First-principles data

unsupported (100) nanosheet comprising 6 cationic layers of orthorhombic Pbcn-Hf0.5Zr0.5O2, indexed on a 4.9 × 5.7 × 5.2 Å cell, Hf and Zr in alternate planes, with 1 × (O replaced by NH) on each face per 30 Å² cell by PBEsol on r2SCAN+rVV10 geometries (remark: not checked against measurements; it may have no barrier to the lower form; only metastable) => γ_surf (mean of both faces, relative to the crystal and free NH3 and H2O at 0 K) 2.4 J m⁻², relative energy ΔE with the bulk m-phase (P21/c) and isolated NH3 and H2O at 0 K as reference states 894.1 meV per cation